We ran RPBE//r2SCAN+rVV10 on the reaction Al* + DME(g) → Al(DME)* (DME = 1,2-dimethoxyethane) at a top Al atom (originally bonded to 6 F) on α-AlF3(01-12) at its sixfold site (1.92 nm² cell) (remark: not checked against measurements) and found that its reaction energy of the ligand uptake step is -0.51 eV.
We ran RPBE//r2SCAN+rVV10 on the reaction Hf(PMe3)* + PMe3(g) → Hf(PMe3)2* at a top Hf atom (originally bonded to 6 F; already out on the surface, 6.3 Å from its lattice site) on fluorine-terminated m-HfO₂(1̄11) with a F surface density of 18.3 nm⁻² (surface: rebuilt, cell area: 1.31 nm²) (remark: not checked against measurements; a state may be metastable; the surface has many rebuilt forms, and lower ones may exist; the surface is metastable, as it has a lower form) and found that its reaction energy of the ligand uptake step is -0.34 eV.
We ran rev-vdW-DF2//r2SCAN+rVV10 on the reaction Ga(OCH3)* + F* + Si(CH3)3(OCH3)(g) → Ga(OCH3)2* + SiF(CH3)3(g) at a top Ga atom (originally bonded to 6 F) on GaF₃(011̄2) surface at a six-coordinate site (2.01 nm² slab cell) (remark: not checked against measurements; a state may be metastable) and found that its reaction energy of the ligand uptake step is -0.56 eV.